Simulation summary

When the band of the twist of SiH2 bonded to I and O (mixed with the rock of SiH2 bonded to I and O; one mode per cell) at the reacting site before the step O-SiH2I* + H2O → O-SiH2(OH)* + HI (earlier: SiH2I2 binds at O-H and loses I as HI) on α-cristobalite SiO2(101) slab bearing 4.9 single silanols (≡Si-OH) per square nanometer of surface (1.6 nm² surface cell) is calculated with r2SCAN+rVV10, the share of the named motion in the band is 62 %.